- Cd2I3Cl (space group R-3m), sheet, 1 layer: MS2 electron affinity χ 3.93 eV
- Sc3InN4(11-20) surface (space group R-3m), 6.4-Å-thick slab: WC electron affinity χ 2.80 eV
- Sn4GeSeTe4(11-20) surface (space group R3m), 8.8-Å-thick slab: PBE electron affinity χ 3.99 eV
- CsTlI2(10-10) surface (space group P-3m1), 9.0-Å-thick slab: PBE electron affinity χ 2.51 eV